Simulation summary

formula & symmetry & system & functional & remark & result \\
\hline
rhombohedral In₄Al₃As₂Sb₅ & R3m, #160 & - & r2SCAN0+SOC & - & volume 30.1 Å³/atom \\
trigonal SrSc₂TiO₆ & P-3m1, #164 & - & PET-OMat-S (machine-learned potential) & without LO-TO splitting & highest zone-center phonon frequency 777 cm-1 \\
Ir2Si3 & P-3m1 & on the lattice of Co2Si3 & HSEsol & - & density of states within about 0.2 eV of the Fermi level 0.134 states/eV per atom \\
Ba4H4At3Br & I4mm & - & r²SCAN & - & formation energy -1.51 eV/atom \\
cubic Li₁₂BiSb₃ & Pm-3m, #221 & - & LDA & - & shear modulus (Hill average) 30.59 GPa; Young's modulus (Hill average) 71.92 GPa; highest zone-centre vibration of the computed cell 409.6 cm⁻¹; energy of mixing from Li3Sb and Li3Bi in the Fm-3m structure 1.367 meV/atom; Poisson's ratio (Hill average) 0.175 \\
HfTiN2S & I4mm & +0.5% biaxial strain in the (001) plane & HSE06 & without LO-TO splitting & highest zone-center phonon frequency 677 cm-1 \\
Hf3NbCN3 & P3m1 & - & r²SCAN & - & density of states within about 0.2 eV of the Fermi level 0.222 states/eV per atom \\
rhombohedral In₃Al₂As₃Sb₂ & R3m, #160 & - & PET-OMat-S+D3(BJ) (machine-learned potential) & - & volume 28.7 Å³/atom \\
cubic Mg₃Ca & Fm-3m, #225 & lattice fixed to that of Mg₃La & r²SCAN & - & mean distance to the nearest neighbour 3.248 Å; mean distance from the Ca site to its 8 nearest neighbours 3.248 Å \\
cubic MgAu₂Sn & Fm-3m, #225 & - & WC & - & density of states within about 0.2 eV of the Fermi level 0.285 states/eV per atom; mean Fermi velocity 11.14 10⁵ m/s \\
Cd4SSe3 & R3m & -2% biaxial strain in the (0001) plane & HSE06 & - & volume 27.4 Å³/atom \\
GePtO4 & I41md & - & r²SCAN & - & lowest optical phonon at the zone centre (negative if imaginary) 71.10 cm⁻¹ \\
CsNaPH & P3m1 & - & PBEsol+D4 & - & static dielectric constant 10.2 \\
orthorhombic RbNa₂H₃ & Immm, #71 & - & r²SCAN & - & volume 18.3 Å³/atom \\
trigonal Zn₂SeCl₂ & P-3m1, #164 & - & rVV10 & - & mean electron effective mass 0.26 m_e \\
rhombohedral ZrGe₄SiN₈ & R3m, #160 & - & r²SCAN & - & lowest optical phonon at the zone centre (negative if imaginary) 91.90 cm⁻¹; mean lattice thermal conductivity at 300 K 7.827 W/(m K); lattice thermal conductivity across the c axis at 300 K 7.731 W/(m K); lattice thermal conductivity along the c axis at 300 K 8.017 W/(m K); mean lattice thermal conductivity at 300 K with a single isotope of each element 7.956 W/(m K) \\